Relaxed structures from a DFT study of these cases:
- a 2-atom Au cluster on β-Si3N4(10-10) with 4.5 NH2 and 4.5 NH per nm²
- a single Au adatom on β-Si3N4(10-10) with 4.5 NH2 and 4.5 NH per nm²
- a 3-atom Au cluster on β-Si3N4(10-10) with 4.5 NH2 and 4.5 NH per nm²
- a 4-atom Au cluster on β-Si3N4(10-10) with 4.5 NH2 and 4.5 NH per nm²
- a 5-atom Au cluster on β-Si3N4(10-10) with 4.5 NH2 and 4.5 NH per nm²
- a 6-atom Au cluster on β-Si3N4(10-10) with 4.5 NH2 and 4.5 NH per nm²

They can include metastable forms and reference structures, such as a clean host or a free molecule. Learned potentials proposed many of the starting structures, and made any amorphous part.

A slab (Au5H30N54Si36), relaxed in rev-vdW-DF2 with the first 48 atoms held:
125
Lattice="11.5584 0 0 -1.5723 11.451 0 0 0 27.6" pbc="T T F"
H 10.956 0.417 2
H 8.768 2.326 2
H 6.58 4.234 2
H 4.391 6.142 2
H 2.203 8.051 2
H 0.014 9.96 2
H 4.838 0.961 3.159
H 2.649 2.87 3.159
H 0.461 4.778 3.159
H 9.831 6.686 3.159
H 7.642 8.595 3.159
H 5.454 10.504 3.159
Si 10.872 0.317 3.477
Si 8.683 2.225 3.477
Si 6.495 4.134 3.477
Si 4.306 6.042 3.477
Si 2.118 7.951 3.477
Si -0.071 9.859 3.477
N 5.232 0.477 3.956
N 9.247 0.663 3.975
N 3.044 2.386 3.956
N 7.058 2.571 3.975
N 0.855 4.294 3.956
N 4.87 4.48 3.975
N 10.225 6.203 3.956
N 2.681 6.388 3.975
N 8.037 8.111 3.956
N 0.493 8.297 3.975
N 5.848 10.02 3.956
N 9.863 10.205 3.975
N 0.355 1.511 4.179
N 9.725 3.42 4.179
N 7.536 5.328 4.179
N 5.348 7.237 4.179
N 3.159 9.145 4.179
N 0.971 11.054 4.179
Si 1.998 1.186 4.629
Si -0.19 3.095 4.629
Si 9.18 5.004 4.629
Si 6.991 6.912 4.629
Si 4.803 8.82 4.629
Si 2.614 10.729 4.629
Si 6.138 1.516 4.997
Si 3.95 3.425 4.997
Si 1.761 5.333 4.997
Si -0.427 7.242 4.997
Si 8.943 9.15 4.997
Si 6.754 11.059 4.997
N 7.253 0.6 5.949
N 7.873 10.141 5.948
N 5.064 2.507 5.954
N 2.882 4.426 5.967
N 0.702 6.325 5.973
N 10.058 8.23 5.959
N 2.114 1.29 6.372
N -0.081 3.191 6.37
N 9.282 5.088 6.37
N 7.107 6.999 6.36
N 4.912 8.912 6.36
N 2.723 10.831 6.361
Si 3.251 0.385 7.333
Si 1.062 2.295 7.336
Si 10.438 4.208 7.334
Si 8.245 6.113 7.333
Si 6.068 8.023 7.312
Si 3.869 9.937 7.316
Si 7.4 0.746 7.677
Si 5.208 2.655 7.682
Si 3.02 4.584 7.703
Si 0.837 6.478 7.718
Si 10.193 8.38 7.694
Si 8.02 10.292 7.676
N 9.061 0.441 8.112
N 6.859 2.339 8.146
N 4.664 4.239 8.16
N 0.281 8.063 8.168
N 9.665 9.977 8.159
N 4.17 1.453 8.314
N 1.978 3.371 8.309
N -0.208 5.265 8.327
N 2.494 6.17 8.252
N 9.156 7.173 8.316
N 6.978 9.09 8.285
N 4.776 11.006 8.3
N 9.542 3.18 8.443
N 7.347 5.096 8.447
N 5.18 6.991 8.402
N 2.961 8.926 8.407
N 0.179 1.281 8.46
N 0.798 10.828 8.458
Si 10.085 1.601 8.874
Si 7.903 3.516 8.856
Si 5.701 5.415 8.873
Si 3.574 7.391 8.894
Si 1.325 9.232 8.894
Si -0.85 11.138 8.907
H 4.34 1.139 9.267
H 1.817 3.317 9.313
H -0.463 5.287 9.32
H 9.09 7.064 9.334
H 6.99 8.918 9.297
H 4.924 10.714 9.277
N 9.879 1.364 10.645
N 7.769 3.352 10.635
N 5.528 5.148 10.588
N 1.21 8.913 10.601
N -1.081 10.981 10.621
N 3.679 7.546 10.679
H 10.704 0.795 10.945
H 6.844 3.727 10.913
H 0.324 8.515 10.934
H 7.858 2.388 10.994
H 4.718 4.658 10.96
H 2.749 7.832 11.036
H 9.994 10.145 10.974
H 9.891 2.245 11.179
H 4 6.698 11.15
Au 5.152 9.181 11.18
H -0.318 11.237 11.245
Au 6.771 11.228 11.18
H 5.982 5.755 11.272
H 1.534 9.63 11.251
Au 9.117 4.862 11.407
Au 7.822 8.817 11.755
Au 9.862 7.228 12.015

A slab (Au5H30N54Si36, net moment 1 μB), relaxed in PBEsol with the first 48 atoms held:
125
Lattice="11.5584 0 0 -1.5723 11.451 0 0 0 27.6" pbc="T T F"
H 10.956 0.417 2
H 8.768 2.326 2
H 6.58 4.234 2
H 4.391 6.142 2
H 2.203 8.051 2
H 0.014 9.96 2
H 4.838 0.961 3.159
H 2.649 2.87 3.159
H 0.461 4.778 3.159
H 9.831 6.686 3.159
H 7.642 8.595 3.159
H 5.454 10.504 3.159
Si 10.872 0.317 3.477
Si 8.683 2.225 3.477
Si 6.495 4.134 3.477
Si 4.306 6.042 3.477
Si 2.118 7.951 3.477
Si -0.071 9.859 3.477
N 5.232 0.477 3.956
N 9.247 0.663 3.975
N 3.044 2.386 3.956
N 7.058 2.571 3.975
N 0.855 4.294 3.956
N 4.87 4.48 3.975
N 10.225 6.203 3.956
N 2.681 6.388 3.975
N 8.037 8.111 3.956
N 0.493 8.297 3.975
N 5.848 10.02 3.956
N 9.863 10.205 3.975
N 0.355 1.511 4.179
N 9.725 3.42 4.179
N 7.536 5.328 4.179
N 5.348 7.237 4.179
N 3.159 9.145 4.179
N 0.971 11.054 4.179
Si 1.998 1.186 4.629
Si -0.19 3.095 4.629
Si 9.18 5.004 4.629
Si 6.991 6.912 4.629
Si 4.803 8.82 4.629
Si 2.614 10.729 4.629
Si 6.138 1.516 4.997
Si 3.95 3.425 4.997
Si 1.761 5.333 4.997
Si -0.427 7.242 4.997
Si 8.943 9.15 4.997
Si 6.754 11.059 4.997
N 7.259 0.598 5.94
N 5.058 2.507 5.946
N 2.883 4.425 5.95
N 0.692 6.336 5.963
N 10.072 8.238 5.966
N 7.873 10.143 5.957
N 2.122 1.298 6.36
N -0.076 3.193 6.371
N 9.287 5.088 6.372
N 7.102 6.988 6.367
N 4.93 8.901 6.352
N 2.737 10.826 6.354
Si 3.262 0.395 7.305
Si 1.063 2.296 7.328
Si 10.426 4.194 7.337
Si 8.241 6.098 7.336
Si 6.059 8.007 7.328
Si 3.885 9.919 7.293
Si 7.402 0.745 7.662
Si 5.205 2.654 7.667
Si 3.016 4.558 7.678
Si 0.833 6.482 7.697
Si 10.208 8.383 7.704
Si 8.003 10.284 7.69
N 6.862 2.347 8.065
N 9.04 0.427 8.161
N 4.66 4.232 8.169
N 2.474 6.137 8.153
N 0.3 8.069 8.234
N 9.647 9.962 8.171
N 4.157 1.458 8.324
N 1.99 3.345 8.335
N -0.199 5.259 8.303
N 9.167 7.167 8.305
N 6.964 9.079 8.305
N 4.785 10.994 8.266
N 0.175 1.273 8.43
N 5.166 6.994 8.435
N 2.992 8.883 8.363
N 0.774 10.823 8.365
N 9.542 3.181 8.466
N 7.355 5.086 8.467
Si 10.091 1.586 8.906
Si 7.881 3.481 8.865
Si 5.701 5.414 8.9
Si 3.516 7.316 8.868
Si 1.388 9.289 8.854
Si -0.855 11.137 8.866
H 2.45 2.812 9.078
H 4.478 1.024 9.205
H -0.101 4.996 9.281
H 9.07 7.069 9.315
H 6.938 8.953 9.325
H 4.865 10.758 9.265
N 9.901 1.435 10.619
N 7.582 3.149 10.61
N 5.608 5.173 10.622
N 3.207 7.186 10.575
N 1.511 9.434 10.629
N -0.906 10.837 10.58
H 2.976 6.246 10.896
H 9.73 10.519 10.942
H 9.412 0.602 10.971
Au 6.487 1.314 11.05
H 7.023 3.948 10.99
H 4.774 4.7 10.969
H 1.864 8.533 11.013
H 0.585 9.733 11.002
H 8.475 2.981 11.099
Au 3.104 10.814 11.077
H 1.029 0.119 11.195
H 10.708 1.635 11.208
H 5.786 6.011 11.211
H 3.922 7.587 11.211
Au 7.969 9.287 11.737
Au 5.578 10.342 11.752
Au 5.903 7.879 12.654

A slab (Au5H30N54Si36, net moment 1 μB), relaxed in rev-vdW-DF2 with the first 48 atoms held:
125
Lattice="11.5584 0 0 -1.5723 11.451 0 0 0 27.6" pbc="T T F"
H 10.956 0.417 2
H 8.768 2.326 2
H 6.58 4.234 2
H 4.391 6.142 2
H 2.203 8.051 2
H 0.014 9.96 2
H 4.838 0.961 3.159
H 2.649 2.87 3.159
H 0.461 4.778 3.159
H 9.831 6.686 3.159
H 7.642 8.595 3.159
H 5.454 10.504 3.159
Si 10.872 0.317 3.477
Si 8.683 2.225 3.477
Si 6.495 4.134 3.477
Si 4.306 6.042 3.477
Si 2.118 7.951 3.477
Si -0.071 9.859 3.477
N 5.232 0.477 3.956
N 9.247 0.663 3.975
N 3.044 2.386 3.956
N 7.058 2.571 3.975
N 0.855 4.294 3.956
N 4.87 4.48 3.975
N 10.225 6.203 3.956
N 2.681 6.388 3.975
N 8.037 8.111 3.956
N 0.493 8.297 3.975
N 5.848 10.02 3.956
N 9.863 10.205 3.975
N 0.355 1.511 4.179
N 9.725 3.42 4.179
N 7.536 5.328 4.179
N 5.348 7.237 4.179
N 3.159 9.145 4.179
N 0.971 11.054 4.179
Si 1.998 1.186 4.629
Si -0.19 3.095 4.629
Si 9.18 5.004 4.629
Si 6.991 6.912 4.629
Si 4.803 8.82 4.629
Si 2.614 10.729 4.629
Si 6.138 1.516 4.997
Si 3.95 3.425 4.997
Si 1.761 5.333 4.997
Si -0.427 7.242 4.997
Si 8.943 9.15 4.997
Si 6.754 11.059 4.997
N 7.259 0.6 5.945
N 5.059 2.507 5.95
N 2.878 4.418 5.953
N 0.691 6.332 5.966
N 10.07 8.236 5.971
N 7.873 10.143 5.96
N 2.117 1.293 6.363
N -0.079 3.196 6.374
N 9.281 5.089 6.376
N 7.095 6.987 6.372
N 4.921 8.899 6.357
N 2.731 10.822 6.36
Si 3.261 0.395 7.316
Si 1.063 2.296 7.332
Si 10.426 4.198 7.345
Si 8.238 6.101 7.346
Si 6.055 8.008 7.334
Si 3.881 9.921 7.307
Si 7.406 0.753 7.67
Si 5.212 2.661 7.675
Si 3.025 4.566 7.681
Si 0.838 6.488 7.702
Si 10.209 8.388 7.712
Si 8.008 10.291 7.695
N 6.87 2.356 8.087
N 2.485 6.148 8.147
N 9.046 0.436 8.168
N 4.669 4.243 8.168
N 0.305 8.075 8.238
N 9.653 9.972 8.177
N 4.169 1.459 8.319
N 1.988 3.357 8.323
N -0.205 5.273 8.308
N 9.163 7.175 8.317
N 6.966 9.084 8.307
N 4.792 10.996 8.274
N 0.182 1.284 8.448
N 2.996 8.896 8.4
N 0.781 10.831 8.4
N 9.547 3.19 8.486
N 7.357 5.097 8.492
N 5.171 7.005 8.461
Si 10.096 1.594 8.921
Si 7.888 3.493 8.892
Si 5.7 5.421 8.921
Si 3.518 7.321 8.89
Si 1.385 9.29 8.884
Si -0.852 11.146 8.888
H 4.42 1.077 9.24
H 2.278 2.944 9.208
H -0.234 5.117 9.314
H 8.996 7.142 9.323
H 6.932 8.959 9.326
H 4.871 10.76 9.268
N 9.912 1.425 10.635
N 7.613 3.171 10.648
N 5.572 5.166 10.637
N 3.193 7.154 10.591
N -0.922 10.852 10.603
N 1.481 9.405 10.669
H 2.981 6.206 10.898
H 9.408 0.608 10.99
H 7.066 3.955 11.047
H 4.757 4.655 10.973
H 0.564 9.694 11.046
H 9.722 10.55 10.969
Au 6.497 1.308 11.136
H 8.503 3.013 11.136
H 1.814 8.51 11.06
H 1.044 0.115 11.22
H 10.706 1.635 11.236
H 3.876 7.566 11.246
Au 3.088 10.807 11.167
H 5.749 5.974 11.255
Au 7.952 9.06 11.716
Au 5.598 10.291 11.82
Au 5.847 7.839 12.882

A slab (Au6H30N54Si36), relaxed in r2SCAN+rVV10 with the first 48 atoms held:
126
Lattice="11.5584 0 0 -1.5723 11.451 0 0 0 27.6" pbc="T T F"
H 10.956 0.417 2
H 8.768 2.326 2
H 6.58 4.234 2
H 4.391 6.142 2
H 2.203 8.051 2
H 0.014 9.96 2
H 4.838 0.961 3.159
H 2.649 2.87 3.159
H 0.461 4.778 3.159
H 9.831 6.686 3.159
H 7.642 8.595 3.159
H 5.454 10.504 3.159
Si 10.872 0.317 3.477
Si 8.683 2.225 3.477
Si 6.495 4.134 3.477
Si 4.306 6.042 3.477
Si 2.118 7.951 3.477
Si -0.071 9.859 3.477
N 5.232 0.477 3.956
N 9.247 0.663 3.975
N 3.044 2.386 3.956
N 7.058 2.571 3.975
N 0.855 4.294 3.956
N 4.87 4.48 3.975
N 10.225 6.203 3.956
N 2.681 6.388 3.975
N 8.037 8.111 3.956
N 0.493 8.297 3.975
N 5.848 10.02 3.956
N 9.863 10.205 3.975
N 0.355 1.511 4.179
N 9.725 3.42 4.179
N 7.536 5.328 4.179
N 5.348 7.237 4.179
N 3.159 9.145 4.179
N 0.971 11.054 4.179
Si 1.998 1.186 4.629
Si -0.19 3.095 4.629
Si 9.18 5.004 4.629
Si 6.991 6.912 4.629
Si 4.803 8.82 4.629
Si 2.614 10.729 4.629
Si 6.138 1.516 4.997
Si 3.95 3.425 4.997
Si 1.761 5.333 4.997
Si -0.427 7.242 4.997
Si 8.943 9.15 4.997
Si 6.754 11.059 4.997
N 7.258 0.597 5.94
N 5.065 2.506 5.942
N 2.876 4.411 5.947
N 7.87 10.139 5.945
N 0.693 6.339 5.959
N 10.071 8.239 5.956
N 2.095 1.279 6.354
N -0.09 3.184 6.357
N 9.28 5.087 6.36
N 7.111 7.008 6.364
N 4.923 8.913 6.351
N 2.719 10.821 6.352
Si 3.248 0.39 7.295
Si 1.053 2.293 7.31
Si 10.427 4.197 7.314
Si 8.239 6.101 7.321
Si 6.048 8.008 7.315
Si 3.869 9.918 7.294
Si 7.382 0.741 7.66
Si 5.197 2.653 7.665
Si 3.005 4.548 7.675
Si 0.825 6.47 7.695
Si 10.207 8.369 7.685
Si 7.995 10.283 7.664
N 9.025 0.416 8.139
N 6.854 2.339 8.1
N 4.655 4.233 8.145
N 2.467 6.131 8.136
N 9.642 9.955 8.121
N 0.29 8.064 8.239
N 4.16 1.447 8.265
N 1.966 3.346 8.283
N -0.225 5.266 8.281
N 9.168 7.161 8.298
N 6.97 9.074 8.279
N 4.785 10.979 8.261
N 0.145 1.264 8.392
N 9.532 3.172 8.409
N 7.344 5.084 8.423
N 5.16 6.995 8.415
N 2.977 8.874 8.353
N 0.758 10.806 8.359
Si 10.067 1.59 8.845
Si 7.894 3.497 8.835
Si 3.509 7.301 8.848
Si -0.869 11.14 8.778
Si 5.694 5.408 8.864
Si 1.382 9.279 8.851
H 9.371 6.82 9.228
H 4.035 1.384 9.272
H 1.917 3.225 9.293
H -0.179 5.082 9.287
H 6.848 9.005 9.278
H 4.559 10.995 9.256
N 3.248 7.128 10.54
N 9.965 1.322 10.556
N 7.721 3.259 10.595
N 5.593 5.149 10.573
N 1.596 9.427 10.621
N -1.061 10.995 10.553
H 9.554 11.368 10.768
H 9.046 1.139 10.943
H 7.051 3.97 10.921
H 4.726 4.748 10.918
H 2.74 6.317 10.882
H -1.008 10.054 10.927
H 2.022 8.555 10.962
Au 6.41 1.492 11.101
H 8.589 3.361 11.11
Au 3.041 11.08 11.094
H 10.48 1.958 11.158
H 5.866 5.914 11.177
H 3.924 7.451 11.216
H 0.801 9.656 11.202
Au 1.748 1.069 11.344
Au 0.092 5.577 11.615
Au 3.991 2.235 11.821
Au 1.841 3.714 11.774

A slab (Au6H30N54Si36), relaxed in r2SCAN+rVV10 with the first 48 atoms held:
126
Lattice="11.5584 0 0 -1.5723 11.451 0 0 0 27.6" pbc="T T F"
H 10.956 0.417 2
H 8.768 2.326 2
H 6.58 4.234 2
H 4.391 6.142 2
H 2.203 8.051 2
H 0.014 9.96 2
H 4.838 0.961 3.159
H 2.649 2.87 3.159
H 0.461 4.778 3.159
H 9.831 6.686 3.159
H 7.642 8.595 3.159
H 5.454 10.504 3.159
Si 10.872 0.317 3.477
Si 8.683 2.225 3.477
Si 6.495 4.134 3.477
Si 4.306 6.042 3.477
Si 2.118 7.951 3.477
Si -0.071 9.859 3.477
N 5.232 0.477 3.956
N 9.247 0.663 3.975
N 3.044 2.386 3.956
N 7.058 2.571 3.975
N 0.855 4.294 3.956
N 4.87 4.48 3.975
N 10.225 6.203 3.956
N 2.681 6.388 3.975
N 8.037 8.111 3.956
N 0.493 8.297 3.975
N 5.848 10.02 3.956
N 9.863 10.205 3.975
N 0.355 1.511 4.179
N 9.725 3.42 4.179
N 7.536 5.328 4.179
N 5.348 7.237 4.179
N 3.159 9.145 4.179
N 0.971 11.054 4.179
Si 1.998 1.186 4.629
Si -0.19 3.095 4.629
Si 9.18 5.004 4.629
Si 6.991 6.912 4.629
Si 4.803 8.82 4.629
Si 2.614 10.729 4.629
Si 6.138 1.516 4.997
Si 3.95 3.425 4.997
Si 1.761 5.333 4.997
Si -0.427 7.242 4.997
Si 8.943 9.15 4.997
Si 6.754 11.059 4.997
N 7.251 0.602 5.941
N 10.057 8.227 5.946
N 7.87 10.136 5.933
N 5.069 2.51 5.95
N 2.884 4.424 5.959
N 0.701 6.326 5.959
N 7.101 6.996 6.349
N 2.11 1.291 6.364
N -0.087 3.18 6.359
N 9.284 5.09 6.36
N 4.908 8.913 6.351
N 2.719 10.831 6.353
Si 3.24 0.377 7.316
Si 1.051 2.285 7.321
Si 10.431 4.196 7.309
Si 8.24 6.11 7.309
Si 6.056 8.014 7.291
Si 3.857 9.928 7.299
Si 7.387 0.732 7.661
Si 5.198 2.644 7.674
Si 3.007 4.568 7.69
Si 0.827 6.468 7.694
Si 10.185 8.368 7.674
Si 8.008 10.274 7.652
N 9.044 0.419 8.075
N 0.269 8.049 8.143
N 9.649 9.96 8.128
N 6.846 2.321 8.157
N 4.65 4.222 8.156
N 2.478 6.151 8.226
N 4.163 1.44 8.285
N 1.964 3.36 8.29
N -0.21 5.251 8.282
N 9.147 7.166 8.282
N 6.969 9.075 8.253
N 4.766 10.994 8.271
N 0.159 1.265 8.424
N 9.526 3.156 8.39
N 7.333 5.083 8.394
N 5.157 6.976 8.356
N 2.942 8.909 8.365
N 0.777 10.815 8.416
Si 10.064 1.577 8.823
Si 7.899 3.515 8.806
Si 5.693 5.412 8.829
Si 3.554 7.374 8.848
Si 1.309 9.223 8.85
Si -0.87 11.123 8.863
H 4.913 10.706 9.24
H 4.262 1.183 9.256
H 1.722 3.387 9.271
H -0.342 5.198 9.29
H 9.056 7.094 9.295
H 7.016 8.878 9.252
N 9.827 1.313 10.575
N 7.825 3.453 10.596
N 5.575 5.194 10.55
N 3.636 7.535 10.619
N 1.2 8.935 10.553
N -1.117 10.949 10.564
H 10.63 0.718 10.861
H 6.957 3.934 10.879
H 4.764 4.745 10.948
H 0.327 8.534 10.89
H 10.008 10.087 10.894
H 7.821 2.51 10.986
H 2.714 7.844 10.956
H 9.885 2.172 11.129
H 3.93 6.705 11.119
Au 5.104 9.165 11.091
Au 6.728 11.182 11.082
H 5.971 5.896 11.168
H 1.509 9.661 11.186
H -0.392 11.237 11.205
Au 9.458 4.601 11.283
Au 7.726 8.753 11.601
Au 9.748 7.25 11.75
Au 0.235 5.543 11.803

A slab (Au6H30N54Si36), relaxed in r2SCAN+rVV10 with the first 48 atoms held:
126
Lattice="11.5584 0 0 -1.5723 11.451 0 0 0 27.6" pbc="T T F"
H 10.956 0.417 2
H 8.768 2.326 2
H 6.58 4.234 2
H 4.391 6.142 2
H 2.203 8.051 2
H 0.014 9.96 2
H 4.838 0.961 3.159
H 2.649 2.87 3.159
H 0.461 4.778 3.159
H 9.831 6.686 3.159
H 7.642 8.595 3.159
H 5.454 10.504 3.159
Si 10.872 0.317 3.477
Si 8.683 2.225 3.477
Si 6.495 4.134 3.477
Si 4.306 6.042 3.477
Si 2.118 7.951 3.477
Si -0.071 9.859 3.477
N 5.232 0.477 3.956
N 9.247 0.663 3.975
N 3.044 2.386 3.956
N 7.058 2.571 3.975
N 0.855 4.294 3.956
N 4.87 4.48 3.975
N 10.225 6.203 3.956
N 2.681 6.388 3.975
N 8.037 8.111 3.956
N 0.493 8.297 3.975
N 5.848 10.02 3.956
N 9.863 10.205 3.975
N 0.355 1.511 4.179
N 9.725 3.42 4.179
N 7.536 5.328 4.179
N 5.348 7.237 4.179
N 3.159 9.145 4.179
N 0.971 11.054 4.179
Si 1.998 1.186 4.629
Si -0.19 3.095 4.629
Si 9.18 5.004 4.629
Si 6.991 6.912 4.629
Si 4.803 8.82 4.629
Si 2.614 10.729 4.629
Si 6.138 1.516 4.997
Si 3.95 3.425 4.997
Si 1.761 5.333 4.997
Si -0.427 7.242 4.997
Si 8.943 9.15 4.997
Si 6.754 11.059 4.997
N 7.247 0.6 5.943
N 5.067 2.51 5.949
N 10.058 8.231 5.942
N 7.874 10.142 5.934
N 2.882 4.421 5.958
N 0.701 6.327 5.953
N 7.11 6.996 6.345
N 2.109 1.288 6.37
N -0.093 3.166 6.362
N 9.293 5.085 6.355
N 4.916 8.913 6.351
N 2.723 10.825 6.359
Si 3.247 0.384 7.316
Si 1.05 2.286 7.33
Si 10.423 4.184 7.316
Si 8.246 6.1 7.305
Si 6.064 8.007 7.288
Si 3.875 9.931 7.299
Si 7.39 0.742 7.665
Si 5.206 2.649 7.673
Si 3.015 4.566 7.689
Si 0.827 6.46 7.684
Si 10.18 8.369 7.665
Si 8.006 10.282 7.653
N 9.046 0.431 8.075
N 0.276 8.059 8.112
N 9.65 9.962 8.131
N 6.844 2.321 8.166
N 4.657 4.225 8.153
N 2.479 6.152 8.208
N 6.974 9.075 8.247
N 4.171 1.439 8.293
N 1.968 3.361 8.29
N -0.211 5.252 8.272
N 9.153 7.166 8.274
N 4.776 10.992 8.287
N 9.535 3.166 8.427
N 7.347 5.074 8.376
N 5.167 6.97 8.351
N 2.959 8.897 8.362
N 0.779 10.812 8.415
N 0.166 1.269 8.457
Si 5.716 5.405 8.833
Si 3.562 7.356 8.841
Si 1.332 9.223 8.784
Si 10.067 1.575 8.853
Si 7.894 3.51 8.862
Si -0.871 11.122 8.862
H 4.401 1.081 9.208
H 7.055 8.841 9.235
H 4.987 10.649 9.226
H 1.756 3.374 9.279
H -0.284 5.14 9.282
H 9.082 7.057 9.287
N 5.513 5.294 10.55
N 9.783 1.283 10.598
N 7.831 3.309 10.584
N 3.708 7.433 10.613
N 1.2 9.02 10.569
N -0.983 10.824 10.567
H 9.142 2.036 10.909
H 5.225 4.407 10.932
H 4.255 6.598 10.89
H 0.42 9.644 10.856
H 9.73 10.379 10.916
H 6.973 2.968 10.991
H 8.173 4.106 11.121
H 6.253 5.702 11.117
H 2.832 7.403 11.137
Au 5.177 9.021 11.095
H 2.041 9.316 11.062
Au 6.971 10.9 11.083
H 0.916 0.076 11.218
H 10.619 1.315 11.17
Au 0.473 7.115 11.165
Au 7.716 8.342 11.559
Au -0.142 4.682 11.702
Au 9.427 6.479 11.681

A slab (Au6H30N54Si36), relaxed in r2SCAN+rVV10 with the first 48 atoms held:
126
Lattice="11.5584 0 0 -1.5723 11.451 0 0 0 27.6" pbc="T T F"
H 10.956 0.417 2
H 8.768 2.326 2
H 6.58 4.234 2
H 4.391 6.142 2
H 2.203 8.051 2
H 0.014 9.96 2
H 4.838 0.961 3.159
H 2.649 2.87 3.159
H 0.461 4.778 3.159
H 9.831 6.686 3.159
H 7.642 8.595 3.159
H 5.454 10.504 3.159
Si 10.872 0.317 3.477
Si 8.683 2.225 3.477
Si 6.495 4.134 3.477
Si 4.306 6.042 3.477
Si 2.118 7.951 3.477
Si -0.071 9.859 3.477
N 5.232 0.477 3.956
N 9.247 0.663 3.975
N 3.044 2.386 3.956
N 7.058 2.571 3.975
N 0.855 4.294 3.956
N 4.87 4.48 3.975
N 10.225 6.203 3.956
N 2.681 6.388 3.975
N 8.037 8.111 3.956
N 0.493 8.297 3.975
N 5.848 10.02 3.956
N 9.863 10.205 3.975
N 0.355 1.511 4.179
N 9.725 3.42 4.179
N 7.536 5.328 4.179
N 5.348 7.237 4.179
N 3.159 9.145 4.179
N 0.971 11.054 4.179
Si 1.998 1.186 4.629
Si -0.19 3.095 4.629
Si 9.18 5.004 4.629
Si 6.991 6.912 4.629
Si 4.803 8.82 4.629
Si 2.614 10.729 4.629
Si 6.138 1.516 4.997
Si 3.95 3.425 4.997
Si 1.761 5.333 4.997
Si -0.427 7.242 4.997
Si 8.943 9.15 4.997
Si 6.754 11.059 4.997
N 2.874 4.407 5.942
N 0.689 6.319 5.933
N 10.054 8.23 5.936
N 7.865 10.142 5.95
N 7.26 0.611 5.959
N 5.078 2.513 5.954
N -0.083 3.173 6.348
N 9.277 5.088 6.349
N 2.119 1.287 6.364
N 7.089 7.005 6.354
N 4.909 8.904 6.365
N 2.728 10.818 6.372
Si 3.202 0.343 7.308
Si 1.037 2.272 7.318
Si 10.419 4.182 7.292
Si 8.223 6.096 7.299
Si 6.036 7.99 7.322
Si 3.845 9.881 7.32
Si 7.417 0.755 7.685
Si 5.22 2.674 7.678
Si 2.988 4.54 7.667
Si 0.814 6.448 7.656
Si 10.184 8.355 7.66
Si 7.999 10.268 7.679
N 4.628 4.22 8.13
N 2.454 6.124 8.13
N 0.282 8.042 8.084
N 9.635 9.93 8.138
N 9.032 0.394 8.18
N 6.849 2.328 8.208
N -0.211 5.235 8.247
N 4.258 1.343 8.336
N 9.518 3.151 8.349
N 1.999 3.298 8.281
N 9.127 7.167 8.269
N 6.926 9.082 8.303
N 4.746 11.004 8.298
N 0.144 1.241 8.38
N 7.3 5.078 8.358
N 5.14 6.977 8.418
N 2.952 8.879 8.427
N 0.738 10.775 8.384
H 5.023 0.645 8.539
Si 10.076 1.603 8.874
Si 7.924 3.554 8.866
Si 5.675 5.387 8.857
Si 3.492 7.282 8.875
Si 1.291 9.205 8.85
Si -0.906 11.121 8.869
H 9.285 6.871 9.237
H 7.187 8.708 9.206
H 5 10.637 9.207
H 1.816 3.302 9.286
H -0.226 5.088 9.258
Au 3.672 1.425 10.372
N 5.542 5.054 10.541
N 9.876 1.586 10.586
N 8.016 3.679 10.626
N 3.251 7.098 10.568
N 1.064 8.969 10.599
N -1.166 10.959 10.552
H 4.665 4.675 10.874
H 2.74 6.282 10.899
H 1.889 8.463 10.946
H -1.281 10.03 10.938
H 10.105 0.684 10.987
H 10.487 2.267 11.042
H 8.427 2.832 11.028
H 7.097 3.882 11.02
Au 9.421 5.352 11.073
Au -0.462 7.332 11.078
H 0.975 9.84 11.12
H 0.91 0.113 11.195
H 5.921 5.709 11.212
H 3.981 7.346 11.218
Au 0.463 4.855 11.579
Au 2.05 2.929 11.926
Au 3.286 0.742 12.801
